DFT results

1. BiSF (Pnma), conduction-band electrons: HSE06 + spin-orbit coupling S (300 K, doping 1e+18 cm⁻³) -568 μV K⁻¹, S (300 K, doping 1e+19 cm⁻³) -371 μV K⁻¹, S (300 K, doping 1e+20 cm⁻³) -182 μV K⁻¹, S (300 K, doping 1e+21 cm⁻³) -38 μV K⁻¹
2. Rb2CuCr4O14·2H2O (P-1): DFT (r2SCAN) F_vib(50 K) 107 meV atom⁻¹, F_vib(100 K) 104 meV atom⁻¹, F_vib(200 K) 91 meV atom⁻¹, F_vib(298 K) 72 meV atom⁻¹, F_vib(600 K) -19 meV atom⁻¹, F_vib(1000 K) -190 meV atom⁻¹
3. Mg2SeS (R-3m): DFT (r2SCAN) average Mg vibrational frequency ωav 212 cm^-1, average Se vibrational frequency ωav 141 cm^-1, average S vibrational frequency ωav 216 cm^-1
4. GaHfSbO6 (P42nm): DFT (r2SCAN) high-frequency dielectric constant 4.16, ε_ion 11.5, RI 2.04, linear birefringence 0.112, normal-incidence reflectivity from ε∞ 0.117, electronic polarizability αe 12.5 Å³ per formula unit